First-principles data

At the PET-MAD-S 1.6 (machine-learned potential) level, Zn5S4Te [R3m] shows an elastic constant C44 of 28.28 GPa, a Poisson's ratio (Hill average) of 0.295, a longitudinal speed of sound in a polycrystal of 4.914 km/s, a transverse speed of sound in a polycrystal of 2.648 km/s and an elastic Debye temperature of 317.7 K.

According to DFT (LDA), trigonal Al2AsBi [P3m1, trigonal] has an elastic constant C44 of 22.51 GPa, a Poisson's ratio (Hill average) of 0.292, a longitudinal speed of sound in a polycrystal of 4.194 km/s, a transverse speed of sound in a polycrystal of 2.274 km/s and an elastic Debye temperature of 253.0 K.

At the PET-MAD-S 1.6 (machine-learned potential) level, tetragonal Pb2AuZr [P4/nmm, tetragonal] shows an elastic constant C44 of 17.37 GPa.

According to PET-OMat-S (machine-learned potential), CdCoC2S6 [R-3] has an elastic constant C44 of 12.22 GPa, a Poisson's ratio (Hill average) of 0.323, a longitudinal speed of sound in a polycrystal of 4.845 km/s, a transverse speed of sound in a polycrystal of 2.477 km/s and an elastic Debye temperature of 319.5 K.